Simulation summary

Within HSE06, a substitutional silver impurity at the silicon site (AgSi) in 4H-SiC (space group P63mc, hexagonal) (4H polytype, charge -2, spin 1/2, on the hexagonal site of Si, about C1 symmetry, nucleus: Si with 4 C at 1.83 to 1.90 Å, 4.94 Å from the atom with the most spin) (remark: rough, as it's sensitive to the k-mesh; the isotropic part lacks core polarization) is found to have an isotropic ²⁹Si hyperfine coupling a of 17.4 MHz and an axial ²⁹Si hyperfine coupling b (A∥ = a + 2b) of -0.82 MHz.

Within DD-PBE0 on HSE06 geometries, Au on Si's site next to interstitial Li in diamond cubic Si (space group Fd-3m) (charge +1, spin 3/2, about C3v symmetry, nucleus: Si with 4 Si at 2.34 to 2.40 Å and 1 Li at 2.45 Å, 4.02 Å from the atom with the most spin, mean of 3 alike) (remark: the ground state is unsure; the isotropic part lacks core polarization) is found to have an isotropic ²⁹Si hyperfine coupling a of -1.50 MHz and an axial ²⁹Si hyperfine coupling b (A∥ = a + 2b) of -1.66 MHz.

A substitutional yttrium impurity at the hafnium site paired with a substitutional lanthanum impurity at the hafnium site (YHf–LaHf) in zircon-type HfSiO4 (charge 0, spin 1, about C1 symmetry, nucleus: Si with 4 O at 1.60 to 1.62 Å, 6.25 Å from the atom with the most spin) was studied in r2SCAN on HSE06 geometries (remark: the defect's images may have set the spin's place; the isotropic part lacks core polarization), where its isotropic ²⁹Si hyperfine coupling a equals 12.4 MHz and its axial ²⁹Si hyperfine coupling b (A∥ = a + 2b) equals -0.01 MHz.

A substitutional mercury impurity at the silicon site (HgSi) in zinc blende SiGe (an ordered alloy, charge -1, spin 1/2, about Cs symmetry, nucleus: Si with 4 Ge at 2.38 to 2.41 Å, 6.2 Å from the atom with the most spin) was studied in DD-PBE0 on HSE06 geometries (remark: sensitive to the k-mesh; the isotropic part lacks core polarization), where its isotropic ²⁹Si hyperfine coupling a equals -8.65 MHz and its axial ²⁹Si hyperfine coupling b (A∥ = a + 2b) equals -3.04 MHz.

A substitutional vanadium impurity at the silicon site in beta-Si3N4 (space group P63/m, hexagonal) (charge -1, spin 1, about Cs symmetry, nucleus: Si with 4 N at 1.67 to 1.75 Å, 3.07 Å from the atom with the most spin, mean of 2 alike) was studied in HSE06 (remark: the isotropic part lacks core polarization), where its isotropic ²⁹Si hyperfine coupling a equals -8.71 MHz and its axial ²⁹Si hyperfine coupling b (A∥ = a + 2b) equals -0.56 MHz.

S on O's site next to Zr on Si's site in alpha-quartz SiO2 (space group P3221) (charge +3, spin 1/2, about C1 symmetry, nucleus: Si with 3 O at 1.59 Å and 1 S at 2.34 Å, 2.34 Å from the atom with the most spin) was studied in PBEsol on HSE06 geometries (remark: the isotropic part lacks core polarization), where its isotropic ²⁹Si hyperfine coupling a equals 19.3 MHz and its axial ²⁹Si hyperfine coupling b (A∥ = a + 2b) equals 0.54 MHz.